DFT results

## Li8GeO6 in C2
a calculation of effective masses (r²SCAN on HSE06's structure, without spin-orbit coupling) results
smallest principal effective mass of holes: 1.80 m0
splitting between the top two valence bands at the VBM: 0.33 eV
minimum energy separation to the next conduction band for states near the CBM: 1.47 eV
minimum VB1–VB2 splitting over states near the VBM: 0.24 eV

## KGeH3 in R3m
r2SCAN results
volumetric mass density: 2.04 g/cm3
decomposition energy (negative if stable): 28 meV per atom
cohesive energy: 2.50 eV atom⁻¹

## potassium yttrium mercury telluride KYHgTe3 in Cmcm, gap: own, wavelength: 2000, thickness: 500
r²SCAN+rVV10 with independent particles and r²SCAN+rVV10's gap, at long wavelengths results
independent-particle refractive index in the long-wavelength limit: 2.86
IPA birefringence Δn(0) in the static limit: 0.219

## calcium platinum silicide CaPtSi in P213
r2SCAN results
E_form: -1.07 eV atom⁻¹

## Mn3Pt in P-4m2
r2SCAN results
volumetric mass density: 10.25 g/cm3
decomposition energy (negative if stable): -88 meV per atom
cohesive energy: 4.31 eV atom⁻¹
density of states at the Fermi energy: 0.59 per eV per atom

## lithium nickel hydride Li2NiH5 in P4/mmm
r2SCAN results
volumetric mass density: 2.02 g/cm3
decomposition energy (negative if stable): 20 meV per atom
cohesive energy: 2.71 eV atom⁻¹
density of states at the Fermi energy: 0.07 per eV per atom

## ordered SiI0.5Br0.5 in P3m1
r²SCAN+D4 results
electron DOS mass: 0.32 m0
minimum energy separation to the next conduction band for states near the CBM: 1.03 eV
minimum directional electron effective mass: 0.26 m0
largest principal value of the conduction-band effective mass tensor: 0.57 m0
CB to CB+1 separation ΔE at the CBM k-point: 1.04 eV
m*_DOS,h: 1.84 m0

## barium osmium antimonide BaOs4Sb12 in Im-3
r2SCAN results
magnetic moment: 0.00 μB/atom

## ZnCl2 in P3121
r2SCAN results
ion-clamped dielectric constant: 3.03

## intermetallic Mg2HfRu2 in I4/mmm
r2SCAN results
solar-weighted absorptance of a planar surface: 43 %
plasmonic figure of merit −ε′/ε″ at 633 nm: 0.00
power reflection coefficient at 633 nm: 48 %
T_vis (daylight, 10 nm thick film): 31 %
variation of reflectance R with polarisation at 633 nm: 16 points
imaginary part of the interband dielectric function averaged over 800–2500 nm: 35.3

## intermetallic LiCd3 in I4/mmm
PBEsol results
magnetic moment: 0.00 μB/atom

## LiI·H2O in Pmma
DD-r²SCANH with spin-orbit coupling results
calculated band gap E_g: 5.92 eV